Computed values

Crystal & Symmetry & Method & Result \\
\hline
In$_{3}$Rh$_{2}$Sc$_{2}$ & C2/m, no. 12 & DFT-r2SCAN & interband ε$_{2}$ at 0.5 eV 49; interband ε$_{2}$ at 0.75 eV 41; interband ε$_{2}$ at 1 eV 31; interband ε$_{2}$ at 1.25 eV 25; interband ε$_{2}$ at 1.5 eV 19; interband ε$_{2}$ at 2 eV 15 \\
SnAu$_{6}$Mn & C2/m, no. 12 & DFT-r2SCAN & elastic tensor component C$_{11}$ 155 GPa; elastic tensor component C$_{12}$ 117 GPa; elastic tensor component C$_{13}$ 108 GPa; elastic tensor component C$_{22}$ 143 GPa; elastic tensor component C$_{23}$ 123 GPa; elastic tensor component C$_{33}$ 130 GPa \\
Ag3NiF6 & P21/c & r2SCAN+U & shear modulus 15.3 GPa; modulus of elasticity in tension 43.0 GPa; Poisson coefficient 0.41; D$_{calc}$ 6.16 g/cm3; K 75.9 GPa; universal anisotropy index A^U 1.5 \\
PuRb$_{2}$O$_{2}$Br$_{4}$ & C2/m, no. 12 & r2SCAN+U & m(Pu) 1.63 Bohr magnetons; m(O) -0.11 Bohr magnetons \\